crystal, space group, case, functional, mean outward shift of the defect site's first shell of neighbours [Å], largest shift of a host atom [Å]
Co1 Mn1 Y1, Imma, "neutral vacant Co site (Va_Co), calculated in a cell of 36 atoms", DFT-PBEsol, 0.038, 0.107
ordered ZnS0.5Se0.5, R3m, "neutral vacant Se site (Va_Se), calculated in a cell of 28 atoms", DFT-PBEsol, -0.313, 0.615
CdZnO2, P3m1, "neutral Zn vacancy (site 3 of 3), 36-atom cell", DFT-PBEsol, 0.331, 0.372
Al3 Ni4 Sn1, Im-3m, "neutral Al-on-Ni antisite defect (Al_Ni), calculated in a cell of 32 atoms", DFT (r2SCAN), 0.104, 0.109
η2-AlCu, -, "neutral vacant Cu site (Va_Cu) (site 2 of 3), calculated in a cell of 30 atoms", DFT-PBE, -0.046, 0.268
Mo1 Se6 Te2 W3, P-6m2, "neutral W-on-Se antisite defect (W_Se) (site 1 of 3), calculated in a cell of 36 atoms", rev-vdW-DF2, -0.125, 0.134
Mo4 S6 Se1 Te1, Cm, "neutral Se-on-S antisite defect (Se_S) (site 4 of 6), calculated in a cell of 24 atoms", r2SCAN+D3(BJ), 0.026, 0.027
Pt1 Ru3, Pm-3m, "neutral Pt-on-Ru antisite defect (Pt_Ru), calculated in a cell of 32 atoms", DFT-PBEsol, 0.025, 0.027